First-principles data

| Formula | Symmetry | System | Method | Result |
|---|---|---|---|---|
| Pd2Se6Te | P-31m, trigonal | (0001) face, film thickness 4.8 Å | PBEsol | average nearest-neighbor distance 2.556 angstrom; height difference between the highest and lowest nuclei in the film 2.714 angstrom; minimum atomic pair distance r_min 2.524 angstrom |
| Fr3IO | P6_3/mmc, hexagonal | (10-10) face, film thickness 7.0 Å | r2SCAN | average nearest-neighbor distance 3.099 angstrom; height difference between the highest and lowest nuclei in the film 4.349 angstrom; minimum atomic pair distance r_min 2.840 angstrom |
| MoTe2 | P-6m2, hexagonal | ultrathin sheet, N = 3 layers | r2SCAN+rVV10 | average nearest-neighbor distance 2.720 angstrom; z_max − z_min of the atomic positions 17.96 angstrom; average spacing between adjacent layers 7.188 angstrom |
| CdHg2Te5Zn2 | I-4m2, tetragonal | (1 0 0) face, film thickness 4.5 Å | HSE06 | average nearest-neighbor distance 2.661 angstrom; height difference between the highest and lowest nuclei in the film 2.836 angstrom; minimum atomic pair distance r_min 2.579 angstrom |
| BRu | I4_1md, tetragonal | (1 0 0) face, film thickness 8.5 Å | r2SCAN | average nearest-neighbor distance 2.087 angstrom; height difference between the highest and lowest nuclei in the film 7.008 angstrom; minimum atomic pair distance r_min 1.996 angstrom |
| CrRh2Te4 | C2/m, monoclinic | (1 1 0) face, film thickness 3.8 Å | PBEsol | average nearest-neighbor distance 2.541 angstrom; height difference between the highest and lowest nuclei in the film 2.940 angstrom; minimum atomic pair distance r_min 2.507 angstrom |
| FLaSe | P6_3/mmc, hexagonal | (11-20) face, film thickness 8.4 Å | r2SCAN | average nearest-neighbor distance 2.573 angstrom; height difference between the highest and lowest nuclei in the film 6.748 angstrom; minimum atomic pair distance r_min 2.257 angstrom |
| AgC2Rb | P4/mmm, tetragonal | (1 1 0) face, film thickness 12.6 Å | HSE06 | average nearest-neighbor distance 1.936 angstrom; height difference between the highest and lowest nuclei in the film 9.662 angstrom; minimum atomic pair distance r_min 1.237 angstrom |
| In2NTi6 | - | thin (111)-oriented layer, ≈10-Å-thick layer with the outermost In substituted by Al, indices in the ordered crystal's lattice basis | PBEsol | average nearest-neighbor distance 2.246 angstrom; z_max − z_min of the atomic positions 7.213 angstrom; nearest-neighbor distance between a substituted site and the rest of the film 2.899 angstrom |
| Ta8Zn | I4/mmm, tetragonal | (1 1 0) face, film thickness 13.6 Å | r2SCAN | average nearest-neighbor distance 2.778 angstrom; height difference between the highest and lowest nuclei in the film 11.23 angstrom; minimum atomic pair distance r_min 2.757 angstrom |
| As3Ga2In | C222_1, orthorhombic | (1 1 0) face, film thickness 11.0 Å | r2SCAN | average nearest-neighbor distance 2.520 angstrom; height difference between the highest and lowest nuclei in the film 9.711 angstrom; minimum atomic pair distance r_min 2.423 angstrom |
| InSn | P-6m2, hexagonal | (11-20) face, film thickness 4.9 Å | PBEsol | average nearest-neighbor distance 3.087 angstrom; height difference between the highest and lowest nuclei in the film 3.286 angstrom; minimum atomic pair distance r_min 3.019 angstrom |
| Ti2NbPd | P4/mmm | (110) surface, 4.5 Å film | r2SCAN | average nearest-neighbor distance 2.608 angstrom; height difference between the highest and lowest nuclei in the film 2.244 angstrom; minimum atomic pair distance r_min 2.606 angstrom |
| CoTa | P6_3/mmc, hexagonal | (10-10) face, film thickness 4.3 Å | r2SCAN | average nearest-neighbor distance 2.495 angstrom; height difference between the highest and lowest nuclei in the film 3.224 angstrom; minimum atomic pair distance r_min 2.290 angstrom |
| CoNi2Pt | P4mm, tetragonal | (1 1 0) face, film thickness 5.5 Å | PBEsol | average nearest-neighbor distance 2.419 angstrom; height difference between the highest and lowest nuclei in the film 3.813 angstrom; minimum atomic pair distance r_min 2.347 angstrom |
| Hf2ZrSe6 | C2/m | sheet, 1 layer | r2SCAN+D3(BJ) | average nearest-neighbor distance 2.668 angstrom; z_max − z_min of the atomic positions 3.128 angstrom; a 3.768 angstrom; unit-cell parameter b 19.56 angstrom |
| O4TaW | Cm, monoclinic | ultrathin sheet, 1 layer thick | r2SCAN+D3(BJ) | average nearest-neighbor distance 2.037 angstrom; z_max − z_min of the atomic positions 2.385 angstrom; a 2.884 angstrom; unit-cell parameter b 5.013 angstrom |
| Au2PdZn3Zr3 | P-62m, hexagonal | (10-10) face, film thickness 6.4 Å | PBEsol | average nearest-neighbor distance 2.674 angstrom; height difference between the highest and lowest nuclei in the film 4.560 angstrom; minimum atomic pair distance r_min 2.625 angstrom |
| LuO3Y | R-3, rhombohedral | (10-11) face, film thickness 9.3 Å | HSE06 | average nearest-neighbor distance 2.128 angstrom; height difference between the highest and lowest nuclei in the film 8.655 angstrom; minimum atomic pair distance r_min 2.054 angstrom |
| La2O2Pd | I4/mmm, tetragonal | (1 0 0) face, film thickness 9.9 Å | r2SCAN | average nearest-neighbor distance 2.422 angstrom; height difference between the highest and lowest nuclei in the film 8.156 angstrom; minimum atomic pair distance r_min 2.240 angstrom |
| NiSe | P63/m | (0001) surface, 5.6 Å film | r2SCAN | average nearest-neighbor distance 2.249 angstrom; height difference between the highest and lowest nuclei in the film 3.698 angstrom; minimum atomic pair distance r_min 2.239 angstrom |
| Co2PtSi2 | P4/mbm | (100) surface, 6.6 Å film | r2SCAN | average nearest-neighbor distance 2.366 angstrom; height difference between the highest and lowest nuclei in the film 5.230 angstrom; minimum atomic pair distance r_min 2.329 angstrom |
| BCo | Pnma, orthorhombic | (1 1 0) face, film thickness 6.5 Å | PBEsol | average nearest-neighbor distance 1.910 angstrom; height difference between the highest and lowest nuclei in the film 5.722 angstrom; minimum atomic pair distance r_min 1.761 angstrom |
| IS4Ti2Y | P4/mmm, tetragonal | (1 0 1) face, film thickness 12.4 Å | r2SCAN | average nearest-neighbor distance 2.419 angstrom; height difference between the highest and lowest nuclei in the film 11.59 angstrom; minimum atomic pair distance r_min 2.195 angstrom |